Computed values

compound & symmetry & case & theory & remark & result & measured \\
\hline
cation-codoped polar orthorhombic HfO2 containing Y (6.25% of cation sites) and Ta (6.25% of cation sites) & - & zero pressure, one Hf28Y2Ta2O64 SQS & DFT-LDA & not checked against measurements & Hill bulk modulus, BH 234 GPa; VRH shear modulus 117 GPa & - \\
cleavage of the Si–N bond of the silicon nitride cluster model Si(NH2)3-NHSi(OH)3 by H3PO4 in aqueous solution & - & 3 additional explicit water molecules, 1 M etchant, associative mechanism & ωB97M-V/SMD//B3LYP-D4 & this method missed its lab check & electronic energy of the reactant complex relative to the isolated reactants -106.1 kJ/mol; Eel(TS1) − Eel(separated reactants) for Si–O bond formation with H transfer -75.9 kJ/mol; first-intermediate (adduct) electronic energy relative to the free reactants -170.1 kJ/mol; second-step (H transfer) transition-state electronic energy relative to the reactants at infinite separation -114.7 kJ/mol; electronic energy of the adduct intermediate IM2 with respect to the separated reactants -136.6 kJ/mol; ΔE(TS3, H transfer) relative to isolated reactants -128.6 kJ/mol & - \\
B in place of one Mo atom 1.1 Å below the Si-terminated tetragonal MoSi2(112) surface & - & B relaxes off the site & RPBE on rescaled rev-vdW-DF2 geometries & the same calculation in rev-vdW-DF2 missed its lab check on pure metals; metastable, as a structure with a displaced host atom lies lower; reference state: metastable, as the impurity lies lower away from the site & segregation energy relative to the equivalent site 5.0 Å below the surface (negative if this site is favored) -1.03 eV & - \\
the reaction SiBrI2* → SiI2* + Br* on Si/Ti-terminated C54-TiSi2(131) (axes a < b < c) & - & - & harmonic transition-state theory on optB88-vdW//rev-vdW-DF2 & the same calculation in rev-vdW-DF2 missed its lab check on barriers & log10 of the rate constant of the forward reaction in s⁻¹ at 200 °C 11.1; log10 of the rate constant of the forward reaction in s⁻¹ at 300 °C 11.3; log10 of the rate constant of the forward reaction in s⁻¹ at 400 °C 11.5; log10 of the reverse rate coefficient in s⁻¹ per surface site at 300 °C, for unit coverages of the reacting species 7.2 & - \\
gaseous Nb(NtBu)F & - & name: (tert-butylimido)fluoroniobium & ωB97M-V//ωB97X-D3(BJ) & - & proportion of Nb 4d character in the vertically ionised molecular orbital 85 %; proportion of F 2p character in the vertically ionised molecular orbital 4 %; proportion of the orbital vacated on vertical ionisation lying outside the occupied shells of the free atoms 7 %; hole-orbital RMS radius (vertical ionisation) 1.3 Å & - \\
SiCl3OH adsorbed on Ru/Si-terminated CsCl-type RuSi(110) & - & - & optB88-vdW//rev-vdW-DF2 & the same calculation in rev-vdW-DF2 missed its lab check & Ead (negative = bound) -0.60 eV; E_f (vs. H2O(g), SiH4(g), HCl(g), H2(g)) -4.00 eV & - \\
amorphous In-Ga oxide (In:Ga = 3:1) & - & O atom (bonded to 3 In; to 4 In without the defect; 3.30 Å from the defect) at an O vacancy (charge 0; the missing O was bonded to 2 In and 1 Ga; nearest metals Ga at 1.6 Å, In at 2.2 Å, In at 2.6 Å, Ga at 3.0 Å and In at 3.6 Å) & HSE06 on r2SCAN geometries & such values missed their lab check; a learned potential made the glass & oxygen-17 quadrupolar coupling C_Q 3.73 MHz & - \\
fragmentation of a free WH molecule into atomic tungsten and the H⁻ anion upon electron capture & - & - & r2SCAN-D4//ωB97X-D3(BJ) & not checked against measurements; a ground state's spin is unsure & thermodynamic energy threshold E_thr at 0 K 2.12 eV & - \\
gaseous nPrCHO⁺ & - & doublet, cation of: butanal & ωB97X-D3(BJ) & - & minimum bond length d_min(C–H) 1.099 Å; r_max(C–H) 1.124 Å; minimum C-C bond length 1.522 Å; C-C bond length (max.) 1.546 Å; C-O bond distance 1.188 Å & - \\
dissociative attachment process e + ReO3F → O⁻ + ReO2F in the gas phase & - & - & r2SCAN-D4//ωB97X-D3(BJ) & not checked against measurements & thermodynamic energy threshold E_thr at 0 K 4.91 eV & - \\
bare Si0.5Ge0.5(100), with buckled dimers (p(2×2)) & - & C atom (in C2H5; bonded to 2 H and C, and to Si of the surface) of reacted AlEt3 (split into C4H10Al (on Ge) and C2H5 (on Si)), coverage 0.82 per nm² & r2SCAN ΔSCF on r2SCAN+rVV10 geometries & not checked against measurements; one random arrangement of the alloy; other products may be lower & binding-energy shift ΔEB of the C 1s level relative to C with 2 H, C and Al as neighbors in gaseous Et3Al -0.54 eV; initial-state part of the C 1s shift (relative to C bonded to 2 H, C and Al in gaseous AlEt3) 1.34 eV; final-state (screening) part of the C 1s shift (relative to C bonded to 2 H, C and Al in gaseous AlEt3) -1.88 eV & - \\
an isolated pair of neutral Ar and Y atoms & - & lowest electronic state found, positive if the Y end is positive & scalar-relativistic r2SCAN & - & dipole moment at R = 0.25 Å 1.91 D; dipole moment at R = 0.3 Å 1.04 D; dipole moment at R = 0.35 Å 0.63 D; dipole moment at R = 0.4 Å -0.37 D; dipole moment at R = 0.45 Å -0.97 D; dipole moment at R = 0.5 Å -0.93 D & - \\
one Ca atom on free-standing monolayer h-BN with a four-atom hole (one B and its three neighbours) & - & - & r2SCAN+rVV10 & this method missed its lab check & E_sheet + E_free atom − E_sheet+atom at the most stable site 1.52 eV; energy at the penetration transition state, referenced to the free atom -1.15 eV; adsorption energy at the most stable site relative to bulk Ca, negative if more stable than the bulk 0.71 eV; energy relative to bulk Ca at the transition state for passing through 1.09 eV; energy at the most stable site relative to an adatom on the pristine sheet -1.33 eV; transition-state energy for passing through the sheet, relative to an adatom on the pristine sheet -0.95 eV & - \\
oxygen-vacancy–nitrogen complex near the interface of an amorphous HfO2 film on amorphous In3GaZn2O8 & - & depth in a-HfO2 = 0.1 Å, relative to interface 1 & HISS & one site in one model; a metastable level in HSE06; includes a wider rearrangement of the stack; the same calculation in HSE06 missed its lab check & Et − Ev (+4/+3), a-In3GaZn2O8 2.25 eV; Et − Ev (+3/+2), a-In3GaZn2O8 2.39 eV & - \\
a-InGaZnO (In:Ga:Zn = 1:4:1) & - & O atom (bonded to 1 In and 2 Ga; 3.94 Å from the defect) at an O vacancy (charge +2; the missing O was bonded to 2 In and 1 Ga; nearest metals Ga at 2.2 Å, In at 2.5 Å, In at 2.6 Å, Ga at 3.1 Å and In at 3.4 Å) & r²SCAN & such values missed their lab check; a learned potential made the glass & oxygen-17 quadrupolar coupling C_Q 5.11 MHz; η (EFG) 0.04 & - \\
reaction Cu(P(CH3)3)(acac)* → Cu(CH3C(O)CHC(CH2)O)(P(CH3)3)* + H* on Al-terminated θ-CuAl2(001) & - & acac: acetylacetonate & RPBE//rev-vdW-DF2 & a reactant or product has no intact minimum & energy of the activated complex relative to the reactant in the gas phase 0.01 eV & - \\
formation of Mo(NH)Cl3* and H* from Mo(NH2)Cl3* on the Mo/N-terminated β-Mo2N(001) slab & - & - & harmonic transition-state theory on r2SCAN+rVV10//rev-vdW-DF2 & the same calculation in rev-vdW-DF2 missed its lab check on barriers; may include the slab's own magnetism & log10 of the rate constant of the forward reaction in s⁻¹ at 200 °C -1.9; log10 of the rate constant of the forward reaction in s⁻¹ at 300 °C 0.8; log10 of the rate constant of the forward reaction in s⁻¹ at 400 °C 2.6 & - \\
amorphous SiO2 film surface with an areal OH density of 4.1/nm² & - & MoO2Cl2 adsorbed on a full inhibitor layer of hexamethyldisilazane (bound by SiMe3(NHSiMe3) + H* → SiC3H9* + SiC3H11N; 2.8 per nm²), surface cell area 1.45 nm² & transition-state theory on optB88-vdW//r2SCAN+rVV10 & not checked against measurements; one patch of a glass that a learned potential made; the slab has a lower form; with estimated vibrations & base-10 logarithm of the rate constant for desorption of the intact molecule in s⁻¹ at 250 °C 12.6 & - \\
(La, F)-codoped Pbcn HfO2 with 6.25% of the cations replaced by La and 3.12% of the anions by F & - & zero pressure, one Hf30La2O62F2 SQS & r²SCAN & not checked against measurements & calculated band gap (counting any defect levels) 5.3 eV & - \\
the aqueous equilibrium CH4N5⁺ ⇌ CH3N5 + H⁺ & - & ligand, in any protonation state: 5-aminotetrazolate & r2SCAN-D4/SMD//B3LYP-D4 with no outer waters and a literature proton hydration energy & the same calculation in ωB97M-V/SMD missed its lab check; the method's mean absolute error on like measurements is 3.4 log units & pKa (25 °C) -1.6 & - \\
adsorbate-free Ru(0001) & - & Si atom (in C6H18N3Si; bonded to 3 N, and to Ru of the surface) of reacted SiH(NMe2)3 (split into C6H18N3Si (on Ru) and H (on Ru)), coverage = 0.99/nm2 & r2SCAN on r2SCAN+rVV10 geometries & other products may be lower & ground-state q_Bader(Si) 2.31 e; Si Bader charge (core-hole state, incl. hole charge) 1.82 e; core-hole-induced increase in the adsorbate's Bader electron count (overestimates CT) 1.08 & - \\
2×1-reconstructed Ge(001), otherwise H-terminated & - & reaction Ga(CH3)2* + H* → GaCH3* + CH4(g) (elimination from an adsorbed fragment; the group's CH3 leaves with the other site's H) at neighbouring atoms of two dimers in one row (Ge-Ga(CH3)2 and Ge-H), 2.56 nm² supercell & r2SCAN+rVV10 & - & d(C–H) at the TS (bond formed) 1.48 Å; transition-state interatomic distance of the Ga–C bond broken in the reaction 2.16 Å; transition-state interatomic distance of the Ge–H bond broken in the reaction 1.94 Å; lower bound on ν‡ (imaginary mode, absolute value) 1234 cm⁻¹ & - \\
the aqueous cleavage of the In-O bond of In(OH)2(H2O)-OIn(OH)2(H2O) (a cluster model of In2O3) by two HF & - & 3 further explicit waters, etchant at 1 mol/L, its parts already together, a path on which the metal first binds the new group & B3LYP-D4/C-PCM & this method missed its lab check; the metal has fewer neighbors than in many solids, so may react far more easily than its film; the metal may hold too few waters; ωB97M-V's barriers on metals are below measured ones; forms with a further bridge, which can be much lower, were left out & ΔG at 25 °C from the lower to the upper of the two points defining the ωB97M-V barrier 36.5 kJ/mol & - \\
gaseous CClBrI2⁻ & - & doublet, anion of: bromochlorodiiodomethane & ωB97X-D3(BJ) & - & zero-point energy 0.161 eV; lowest harmonic vibrational wavenumber 48 cm⁻¹; highest harmonic vibrational frequency 752 cm⁻¹ & - \\
clean Si-Co-Si trilayer-terminated CoSi2(111) & - & O atom (bonded to H, and to Si and Co of the surface) of intact adsorbed OH, coverage = 0.91/nm2 & r2SCAN+rVV10 & - & O-H bond distance 0.97 Å; oxygen–silicon bond distance to the surface 1.71 Å; oxygen–cobalt bond distance to the surface 2.13 Å; height h above the top non-H atom of the adsorbate-free slab 1.3 Å & - \\
reaction 3 Mo(PF3)6(g) + SiH3CH3(g) → Mo3Si(s) + 18 PF3(g) + H2(g) + CH4(g) & - & - & r2SCAN+rVV10//rev-vdW-DF2 & this method missed its lab check, putting depositions too far uphill & electronic energy change of the reaction, ΔE 11.30 eV; thermodynamic driving force as ΔG of reaction at 200 °C, each gas at 1 bar -2.29 eV; thermodynamic driving force as ΔG of reaction at 300 °C, each gas at 1 bar -4.86 eV; thermodynamic driving force as ΔG of reaction at 400 °C, each gas at 1 bar -7.37 eV & - \\
Ti2CN & I41/amd & H trapped at a vacancy of Ti, H next to 1 C & PBEsol on rescaled r2SCAN geometries & not checked against measurements & ZPE-uncorrected E_bind(H_i–vacancy) with attraction taken as positive 1.89 eV; H–vacancy binding energy (relative to interstitial H, positive for attraction, with r2SCAN ZPE correction) 1.95 eV & - \\
zirconium trialuminide (110) surface & I4/mmm, no. 139 & outer planes as cut: Al4/Al2Zr2/Al4/Al2Zr2 at depths of 0.0/1.4/2.8/4.3 Å, axes: 4.0 × 4.0 × 17.3 Å & rev-vdW-DF2 & not checked against measurements & work function Φ 4.2 eV & ZrAl3 (phase not stated): work function = 3.31 eV (1400 K, approximate) \\
the gas-phase reaction Bi(NiPr2)3 → Bi(NHiPr)(NiPr2)2 + propene & - & - & r2SCAN-D4//PBE0-D3(BJ) & not checked against measurements & ΔH(298 K) of reaction 38.8 kJ/mol & - \\
interstitial F in a non-crystalline In-Ga-Zn mixed oxide (In:Ga:Zn = 10:1:1 by moles of metal) & - & charge state -1, fluoride ion, bond lengths F–Zn 2.05 Å, F–In 2.33 and 2.35 Å & r²SCAN & a learned potential made the glass & ω_max of the defect (harmonic, host fixed) 380 cm⁻¹; Bader charge q_Bader of that F -0.81 e & - \\
Nb4CoSi & P4/mcc, no. 124 & cell and coordinates from the r²SCAN meta-GGA & PBEsol + Boltzmann transport with a constant mean free path & the same calculation in r2SCAN missed its lab check; a component's sign depends on the scattering that is assumed & ordinary Hall effect (OHE) coefficient in a weak a-axis magnetic field at 295 K (negative for electrons) 2.68 ×10⁻¹⁰ m³/C; ordinary Hall coefficient R0 in the low-field limit (T = 295 K, H ∥ c, negative for electrons) -1.05 ×10⁻¹⁰ m³/C; orientationally averaged weak-field ordinary Hall coefficient at 295 K 1.43 ×10⁻¹⁰ m³/C & - \\
gas-phase dissociative ionization e⁻ + Ta(NMe2)3 → Ta(NMe2)2⁺ + NMe2 + 2 e⁻ & - & - & r2SCAN-D4//ωB97X-D3(BJ) & not checked against measurements; a ground state's spin is unsure & thermodynamic energy threshold E_thr at 0 K 9.11 eV & - \\